formula; symmetry; system; method; remark; electron effective mass m* [m_0]
Sr₂TeI₂; P-3m1, #164; -; LDA; -; 0.45
PtNaPS₄; I4/mcm, #140; -; HSE12; -; 0.55
AlB₄N₅; I-4, #82; -; GFN1-xTB (tight binding); -; 1.96
cesium sodium sulfide (CsNaS); P4₂/mmc, #131; -; GGA-PBEsol; -; 0.33
cesium silver calcium telluride (CsAgCaTe₂); I-4m2, #119; -; GGA-PBEsol; -; 0.19
magnesium mercury lead sulfide (MgHg₂Pb₂S₅); Imm2, #44; -; PBEsol+D3(BJ); -; 1.33
CdBaOSe; P6₃mc, #186; -; rMS-RPBEl; -; 0.21
thallium cadmium rhodium bromide (TlCdRhBr₆); P312, #149; -; rMS-RPBEl; -; 1.06
cesium niobium chloride (CsNbCl₆); R-3, #148; -; LDA; doubtful; 1.33
HfGeO₄; Cmmm, #65; -; GGA-PBEsol; -; 0.34
BiZn₃Sr₃As₂H₃; R3, #146; -; r²SCAN; -; 0.13
AlTlSSe; Pm, #6; -; HSE06+D3(BJ); -; 0.29
GaCuTeSe; Cc, #9; -; LDA; doubtful: the gap is so narrow that the bands may be inverted; 0.04
lithium copper aluminum oxide (LiCuAl₂O₄); R-3m, #166; 1 + 1 superlattice; rSCAN; -; 0.56
Cd2Mg4S5Se; R3m; -; vdW-DF3-opt1; -; 0.21
Cd₃BeSeTe₃; Amm2, #38; -; GGA-PBEsol; -; 0.09